harmonic transition-state theory on r2SCAN+rVV10//rev-vdW-DF2 gives the dissociation of adsorbed HCOOH into adsorbed CHOH and O on Ru(0001) with 1.9 preadsorbed Cp ligands per nm² (1.59 nm² cell) (remark: the same calculation in rev-vdW-DF2 missed its lab check on clean surfaces' barriers; any barrier to entering the layer is left out) a common logarithm of the reaction probability per surface collision from the gas phase at 300 °C, layer blocking not included of -2.6. harmonic transition-state theory on optB88-vdW//rev-vdW-DF2 gives the elementary step Si₂H₆* → SiH₃SiH₂* + H* on F-covered Rh(111) with 11.9 preadsorbed F atoms per nm² (1.01 nm² cell) (remark: the same calculation in rev-vdW-DF2 missed its lab check on clean surfaces' barriers; the saddle has no imaginary mode on a rigid slab; may be too fast, as any rise to the separated fragments isn't counted; a reactant or product has no intact minimum) a common logarithm of the reaction probability per surface collision from the gas phase at 300 °C, layer blocking not included of 0.0. harmonic transition-state theory on RPBE//rev-vdW-DF2 predicts that SiH₃N(CH₃)₂* dissociation into SiH₂N(CH₃)₂* and H* on Si-terminated TaSi₂(10-12) with 17.7 preadsorbed Ta atoms per nm² (1.53 nm² cell) (remark: the layer has a lower arrangement that the search missed; may be too fast, as any rise to the separated fragments isn't counted) has a log₁₀ of the surface reaction probability per collision from the gas phase at 300 °C of 0.0. harmonic transition-state theory on optB88-vdW//rev-vdW-DF2 predicts that the reaction Ir(MeCp)(cod)* → Ir(cyclo[C(CH2)CHCHCHCH])(cod)* + H* on Ir(111) precovered with 7.4 O per nm² (1.61 nm² cell, cod: 1,5-cyclooctadiene) (remark: the same calculation in rev-vdW-DF2 missed its lab check on clean surfaces' barriers; any barrier to entering the layer is left out; may be too fast, as any rise to the separated fragments isn't counted) has a common logarithm of the reaction probability per surface collision from the gas phase at 300 °C, layer blocking not included of -2.8.